DFT results

Compound	Case	Method	Remark	Result
TiO2:Ce (rutile, 4 Ce_Ti in 8 f.u.)	one quasi-random cell, stress-free, space group P1	r²SCAN+rVV10	not checked against measurements; the rutile cell is partly reconstructed	O contribution to the valence band maximum 0.89; Ce contribution to the valence band maximum 0.09; fraction of Ce character at the bottom of the conduction band 0.98
B1 MgO	(111) film at +2% biaxial strain, space group R-3m	r²SCAN+rVV10	not checked against measurements	O contribution to the valence band maximum 0.98; fraction of O character at the bottom of the conduction band 0.51; fraction of Mg character at the bottom of the conduction band 0.49
superlattice of alternating rutile TiO2 and HfO2 layers in the (110) orientation	1 and 1 cation planes in turn, stress-free, space group Pm	r²SCAN+rVV10	not checked against measurements	O contribution to the valence band maximum 0.99; fraction of Ti character at the bottom of the conduction band 0.87; fraction of Hf character at the bottom of the conduction band 0.07; fraction of O character at the bottom of the conduction band 0.06
rutile-phase TiO2 containing 1 Ga and 1 V in place of Ti atoms per 8 formula units	lowest arrangement found, stress-free, space group P1	r²SCAN+rVV10	not checked against measurements	O contribution to the valence band maximum 0.98; fraction of V character at the bottom of the conduction band 0.56; fraction of Ti character at the bottom of the conduction band 0.29; fraction of O character at the bottom of the conduction band 0.15
perovskite polymorph of SrTiO3	(110) film clamped to the lattice of SrNbO3, space group Cc	r²SCAN+rVV10	not checked against measurements	O contribution to the valence band maximum 0.98; fraction of Ti character at the bottom of the conduction band 0.91; fraction of O character at the bottom of the conduction band 0.07
perovskite polymorph of SrTiO3	(001) film clamped to the lattice of SrIrO3, space group Ima2	r²SCAN+rVV10	not checked against measurements	O contribution to the valence band maximum 0.98; fraction of Ti character at the bottom of the conduction band 0.93
rutile phase of TiO2	(110) film strained 50% of the way to the lattice of IrO2, space group Cmm2	r²SCAN+rVV10	not checked against measurements	O contribution to the valence band maximum 0.99; fraction of Ti character at the bottom of the conduction band 0.96
(Be + Ta)-doped rutile TiO2 (16-f.u. cell, Ti sites substituted with 1 Be and 2 Ta)	lowest arrangement found, stress-free, space group Cm	r²SCAN+rVV10	not checked against measurements; the rutile cell is partly reconstructed; the rutile cell can't hold a distortion that may lower it	O contribution to the valence band maximum 0.97; fraction of Ti character at the bottom of the conduction band 0.95; fraction of O character at the bottom of the conduction band 0.05
anatase TiO2 supercell of 8 formula units with 2 Ti replaced by In and 2 H added interstitially	lowest arrangement found, stress-free, space group P1	r²SCAN+rVV10	not checked against measurements	O contribution to the valence band maximum 0.97; fraction of Ti character at the bottom of the conduction band 0.98
anatase TiO2 with 2 Er for Ti and 1 O vacancy in 12 formula units	lowest arrangement found, stress-free, space group P1	r²SCAN+rVV10	not checked against measurements; 4f levels left out	O contribution to the valence band maximum 0.94; fraction of Ti character at the bottom of the conduction band 0.92; fraction of O character at the bottom of the conduction band 0.07
perovskite polymorph of SrTiO3	(111) film clamped to the lattice of SrVO3, space group P-1	r²SCAN+rVV10	not checked against measurements	O contribution to the valence band maximum 0.97; fraction of Ti character at the bottom of the conduction band 0.93
(111)-stacked superlattice of MgO and BeO, both in the sodium chloride structure	2 and 1 cation planes in turn, stress-free, space group Pc	r²SCAN+rVV10	not checked against measurements; the rock-salt cell is probably only metastable; the rock-salt cell is far from its ideal form; functionals give different space groups	O contribution to the valence band maximum 0.97; fraction of O character at the bottom of the conduction band 0.53; fraction of Mg character at the bottom of the conduction band 0.33; fraction of Be character at the bottom of the conduction band 0.14
rutile phase of TiO2	(100) film strained 50% of the way to the lattice of RhO2, space group Pnn2	r²SCAN+rVV10	not checked against measurements	O contribution to the valence band maximum 0.99; fraction of Ti character at the bottom of the conduction band 0.96
TiO2:Sn (rutile, 4 Sn_Ti in 8 f.u.)	one quasi-random cell, stress-free, space group Cm	r²SCAN+rVV10	not checked against measurements	O contribution to the valence band maximum 0.99; fraction of Ti character at the bottom of the conduction band 0.83; fraction of Sn character at the bottom of the conduction band 0.09; fraction of O character at the bottom of the conduction band 0.08
perovskite PbTiO3	(001) film at +1% biaxial strain, space group Amm2	r²SCAN+rVV10	not checked against measurements	O contribution to the valence band maximum 0.66; Pb contribution to the valence band maximum 0.33; fraction of Ti character at the bottom of the conduction band 0.92; fraction of O character at the bottom of the conduction band 0.07
Ruddlesden-Popper Sr3Zr2O7	(001) film at 0% biaxial strain, space group Cmc21	r²SCAN+rVV10	not checked against measurements	O contribution to the valence band maximum 0.95; fraction of Zr character at the bottom of the conduction band 0.86; fraction of Sr character at the bottom of the conduction band 0.09; fraction of O character at the bottom of the conduction band 0.05
Ga-substituted SrTiO3 perovskite (2 Ga replacing Ti, 1 O vacancy, 8-f.u. cell)	lowest arrangement found, stress-free, space group Pmm2	r²SCAN+rVV10	not checked against measurements; its symmetry isn't settled	O contribution to the valence band maximum 0.99; fraction of Ti character at the bottom of the conduction band 0.95
TiO2 in the rutile structure with Al on 2 of the Ti sites and Cl on 2 of the O sites in 8 formula units	lowest arrangement found, stress-free, space group Cm	r²SCAN+rVV10	not checked against measurements	O contribution to the valence band maximum 0.79; Cl contribution to the valence band maximum 0.19; fraction of Ti character at the bottom of the conduction band 0.90; fraction of O character at the bottom of the conduction band 0.09
rutile phase of TiO2	(100) film strained 25% of the way to the lattice of MoO2, space group Pnnm	r²SCAN+rVV10	not checked against measurements	O contribution to the valence band maximum 0.95; Ti contribution to the valence band maximum 0.05; fraction of Ti character at the bottom of the conduction band 0.96
(111)-stacked superlattice of SrO and BaO, both in the sodium chloride structure	2 and 1 cation planes in turn, stress-free, space group P-3m1	r²SCAN+rVV10	not checked against measurements	O contribution to the valence band maximum 0.91; Sr contribution to the valence band maximum 0.05; fraction of Sr character at the bottom of the conduction band 0.55; fraction of Ba character at the bottom of the conduction band 0.39; fraction of O character at the bottom of the conduction band 0.06
rutile TiO2 with 1 Ga for Ti and 1 P for Ti in 8 formula units	lowest arrangement found, stress-free, space group Cm	r²SCAN+rVV10	not checked against measurements; functionals give different space groups	O contribution to the valence band maximum 0.97; fraction of Ti character at the bottom of the conduction band 0.90; fraction of O character at the bottom of the conduction band 0.09
layered Ruddlesden-Popper perovskite Sr3Ti2O7	(001) film at +1% biaxial strain, space group I4/mmm	r²SCAN+rVV10	not checked against measurements	O contribution to the valence band maximum 0.98; fraction of Ti character at the bottom of the conduction band 0.94
SrTiO3 (perovskite, 4 f.u. cell, 3 Ba in place of Sr)	lowest arrangement found, (111) film at +2% biaxial strain, space group Pm	r²SCAN+rVV10	not checked against measurements; for one orientation of the dopants	O contribution to the valence band maximum 0.99; fraction of Ti character at the bottom of the conduction band 0.87; fraction of O character at the bottom of the conduction band 0.11
anatase TiO2 supercell of 8 formula units with 2 Ti replaced by In and 2 Li added interstitially	lowest arrangement found, stress-free, space group P1	r²SCAN+rVV10	not checked against measurements	O contribution to the valence band maximum 0.95; fraction of Ti character at the bottom of the conduction band 0.92; fraction of O character at the bottom of the conduction band 0.08
superlattice of alternating rutile TiO2 and GeO2 layers in the (001) orientation	2 and 1 cation planes in turn, stress-free, space group P21/c	r²SCAN+rVV10	not checked against measurements	O contribution to the valence band maximum 0.99; fraction of Ti character at the bottom of the conduction band 0.80; fraction of Ge character at the bottom of the conduction band 0.12; fraction of O character at the bottom of the conduction band 0.08
perovskite polymorph of CaSnO3	stress-free, space group Pnma	r²SCAN+rVV10	not checked against measurements	O contribution to the valence band maximum 0.93; fraction of O character at the bottom of the conduction band 0.52; fraction of Sn character at the bottom of the conduction band 0.39; fraction of Ca character at the bottom of the conduction band 0.09
TiO2 in the rutile structure with Al on 2 of the Ti sites and 1 O site left vacant in 8 formula units	lowest arrangement found, (110) film strained 50% of the way to the lattice of MoO2, space group Cm	r²SCAN+rVV10	not checked against measurements	O contribution to the valence band maximum 0.96; fraction of Ti character at the bottom of the conduction band 0.88; fraction of O character at the bottom of the conduction band 0.10
TiO2 in the rutile structure with Mg on 1 of the Ti sites and 1 O site left vacant in 8 formula units	lowest arrangement found, (101) film clamped to the lattice of MoO2, space group P1	r²SCAN+rVV10	not checked against measurements; for one orientation of the dopants	O contribution to the valence band maximum 0.95; Ti contribution to the valence band maximum 0.05; fraction of Ti character at the bottom of the conduction band 0.95; fraction of O character at the bottom of the conduction band 0.05
Be-substituted rocksalt MgO (1 Be_Mg per 16-f.u. cell)	(111) film at +2% biaxial strain, space group Cm	r²SCAN+rVV10	not checked against measurements	O contribution to the valence band maximum 0.98; fraction of O character at the bottom of the conduction band 0.50; fraction of Mg character at the bottom of the conduction band 0.44; fraction of Be character at the bottom of the conduction band 0.06
anatase-phase TiO2 in which hafnium replaces 1 of the titanium atoms in 8 formula units	(101) film at 0% biaxial strain, space group P-42m	r²SCAN+rVV10	not checked against measurements	O contribution to the valence band maximum 0.97; fraction of Ti character at the bottom of the conduction band 0.97
superlattice of alternating rutile TiO2 and SiO2 layers in the (100) orientation	2 and 2 cation planes in turn, stress-free, space group Pmn21	r²SCAN+rVV10	not checked against measurements	O contribution to the valence band maximum 0.99; fraction of Ti character at the bottom of the conduction band 0.87; fraction of O character at the bottom of the conduction band 0.11
rutile phase of TiO2	(001) film at -1% biaxial strain, space group P42/mnm	r²SCAN+rVV10	not checked against measurements	O contribution to the valence band maximum 0.98; fraction of Ti character at the bottom of the conduction band 0.97